First-principles data

barium cobalt nitride (BaCo2N2) (space group I4/mcm), (101) facet, d_slab = 5.0 Å by vdW-DF2 (remark: doubtful) -> density of states within about 0.2 eV of the Fermi energy 0.723 states/eV per atom
magnesium zirconium antimonide (MgZrSb) (space group I4/mmm), (001) facet, d_slab = 7.4 Å by MS-B86bl -> density of states within about 0.2 eV of the Fermi energy 0.530 states/eV per atom
NbV4Pt5 (space group P4/mmm), (101) surface, 10.7 Å film by DFT (r2SCAN) (remark: doubtful: the cells may differ in a second way, such as a distortion that only some of them made, so their differences needn't come from the stated change) -> density of states within about 0.2 eV of the Fermi energy 0.913 states/eV per atom
intermetallic FeAuZn (100) (space group P4/nmm), d_slab = 11.8 Å by DFT (PBEsol) -> density of states within about 0.2 eV of the Fermi energy 0.538 states/eV per atom, spin polarisation in the vicinity of the Fermi level -22.90 %, largest single-site spin moment (m_max) 2.833 Bohr magnetons
PtPdSi2 (space group Pmc21), (010) surface, 18.0 Å film by DFT (LDA) -> density of states within about 0.2 eV of the Fermi energy 0.417 states/eV per atom
HfCuSiAs (space group P4/nmm) by rMS-RPBEl -> density of states within about 0.2 eV of the Fermi energy 0.174 states/eV per atom
scandium hafnium zirconium nitride (ScHf2Zr3N6) (space group C2/m), (010) facet, d_slab = 14.4 Å by vdW-DF-cx -> density of states within about 0.2 eV of the Fermi energy 0.372 states/eV per atom
tantalum niobium phosphide (Ta2NbP3), (10-10)-oriented film, approximately 10 Å in thickness, {11-20}-oriented with respect to the parent hexagonal axes by HISS+SOC -> density of states within about 0.2 eV of the Fermi energy 0.239 states/eV per atom
intermetallic Au4Cu2Zn3 (010) (space group C2/m), d_slab = 7.6 Å by hybrid DFT (HSE06) (remark: doubtful) -> density of states within about 0.2 eV of the Fermi energy 0.276 states/eV per atom
SnSeTe (110) (space group C2/m), d_slab = 7.6 Å by v2-sregTM -> density of states within about 0.2 eV of the Fermi energy 0.406 states/eV per atom
strontium palladium copper germanide (SrPdCuGe2) (space group I-4m2) by hybrid DFT (HSE06) -> density of states within about 0.2 eV of the Fermi energy 0.384 states/eV per atom
RuAl6Si2 (space group P-62m), (10-10) surface, 11.7 Å film by HISS -> density of states within about 0.2 eV of the Fermi energy 0.145 states/eV per atom
intermetallic LaY2Sc2, (101)-oriented film, slab thickness of about 12 Å, surface indexed in the ordered cell by hybrid DFT (HSE06) -> density of states within about 0.2 eV of the Fermi energy 0.925 states/eV per atom
Heusler ZrNi2Ga (space group Fm-3m) by r²SCAN+SOC -> density of states within about 0.2 eV of the Fermi energy 0.762 states/eV per atom, ⟨v_F⟩ 3.292 10⁵ m/s
TiZnBi (space group I4/mmm) by r²SCAN+SOC -> density of states within about 0.2 eV of the Fermi energy 0.579 states/eV per atom
Ta3Mo (space group Fm-3m), (110) surface, 4.6 Å film by DFT (r2SCAN) -> density of states within about 0.2 eV of the Fermi energy 1.339 states/eV per atom
intermetallic Mn2Co (001) (space group I4_1/amd), d_slab = 20.8 Å by DFT (PBEsol) (remark: not the ground state; doubtful) -> density of states within about 0.2 eV of the Fermi energy 0.992 states/eV per atom, spin polarisation in the vicinity of the Fermi level 6.60 %, largest single-site spin moment (m_max) 3.191 Bohr magnetons
intermetallic Sr2Cu2Zn (space group Immm) by DFT (LDA) -> density of states within about 0.2 eV of the Fermi energy 0.517 states/eV per atom
intermetallic BaZn (110) (space group Pm-3m), d_slab = 5.6 Å by vdW-DF3-opt1 -> density of states within about 0.2 eV of the Fermi energy 1.303 states/eV per atom
manganese nickel phosphide (MnNiP) (space group P4/nmm), (001) facet, d_slab = 11.6 Å by DFT (LDA) -> density of states within about 0.2 eV of the Fermi energy 0.581 states/eV per atom, spin polarisation in the vicinity of the Fermi level 15.04 %, largest single-site spin moment (m_max) 4.052 Bohr magnetons
Mg2IrZn2 (space group C2/c), (110) surface, 8.5 Å film by r²SCAN-L -> density of states within about 0.2 eV of the Fermi energy 0.391 states/eV per atom
Hf3Ti3Ge2Si (10-10) (space group P-62m), d_slab = 18.1 Å by r²SCAN+SOC -> density of states within about 0.2 eV of the Fermi energy 0.700 states/eV per atom
In2SbTe (110) (space group P4/mmm), d_slab = 9.1 Å by DFT (r2SCAN) -> density of states within about 0.2 eV of the Fermi energy 0.324 states/eV per atom
intermetallic Ta5Pd (100) (space group Cmmm), d_slab = 4.6 Å by DFT (PBEsol) -> density of states within about 0.2 eV of the Fermi energy 1.253 states/eV per atom
intermetallic Au8Al (space group I4/mmm) by hybrid DFT (HSE06) -> density of states within about 0.2 eV of the Fermi energy 0.253 states/eV per atom
silver zinc fluoride (Ag2ZnF5) (space group Cmcm), (001) facet, d_slab = 15.9 Å by MS-B86bl -> density of states within about 0.2 eV of the Fermi energy 0.562 states/eV per atom
indium aluminum carbide (InAl2C) (space group P6_3/mmc) by HISS -> density of states within about 0.2 eV of the Fermi energy 0.111 states/eV per atom
barium palladium copper phosphide (Ba2Pd6CuP) (space group R-3m) by DFT (r2SCAN) -> density of states within about 0.2 eV of the Fermi energy 0.245 states/eV per atom
tungsten vanadium iridium oxide (WV2IrO8) (space group Imm2), (010) facet, d_slab = 9.9 Å by hybrid DFT (HSE06) -> density of states within about 0.2 eV of the Fermi energy 0.071 states/eV per atom, spin polarisation in the vicinity of the Fermi level 100 %, largest single-site spin moment (m_max) 1.217 Bohr magnetons
intermetallic RhNiAl2, (110)-oriented film, thickness ≈ 12 Å, Ga substituted for the outermost Al by DFT (PBEsol) -> density of states within about 0.2 eV of the Fermi energy 0.525 states/eV per atom
intermetallic YScNi2Zn (100) (space group Imm2), d_slab = 10.3 Å by hybrid DFT (HSE06) -> density of states within about 0.2 eV of the Fermi energy 0.460 states/eV per atom
MoPAs (space group C2/m) by HLE17 -> density of states within about 0.2 eV of the Fermi energy 0.274 states/eV per atom